First-principles data

surface reaction CHCHCHCCHCH_ads → CHCHCCH_ads + C2H2_ads over Ru(10-11) by harmonic transition-state theory on optB88-vdW//rev-vdW-DF2 (remark: the same calculation in rev-vdW-DF2 missed its lab check on barriers) -> log10 of the forward rate coefficient in s⁻¹ at 200 °C 6.2, log10 of the forward rate coefficient in s⁻¹ at 300 °C 7.4, log10 of the forward rate coefficient in s⁻¹ at 400 °C 8.3, lg(k_rev/s⁻¹) at 300 °C, site-normalised, unit coverages 4.4
surface reaction Mo(C2H5)F3_ads → MoF3_ads + C2H5_ads over Mo(110) by harmonic transition-state theory on r2SCAN+rVV10//rev-vdW-DF2 (remark: the same calculation in rev-vdW-DF2 missed its lab check on barriers) -> log10 of the forward rate coefficient in s⁻¹ at 200 °C 7.1, log10 of the forward rate coefficient in s⁻¹ at 300 °C 8.1, log10 of the forward rate coefficient in s⁻¹ at 400 °C 8.9, lg(k_rev/s⁻¹) at 300 °C, site-normalised, unit coverages 5.9
RhCl(CO)(ads) → RhCl(ads) + CO(ads) on N-covered Rh(111), initial N coverage 6.0 atoms nm⁻², in-plane cell area 1.01 nm² by harmonic transition-state theory on rev-vdW-DF2 (remark: this method missed its lab check on clean surfaces' barriers; the layer has a lower arrangement that the search missed; the barrier may be too high, as the path starts above the reactants' lowest state; the layer rearranges into a higher form than its reference, and a lower one may exist) -> log10 of the forward rate coefficient in s⁻¹ at 200 °C 4.8, log10 of the forward rate coefficient in s⁻¹ at 300 °C 6.1, log10 of the forward rate coefficient in s⁻¹ at 400 °C 7.0, lg(k_rev/s⁻¹) at 300 °C, site-normalised, unit coverages 5.4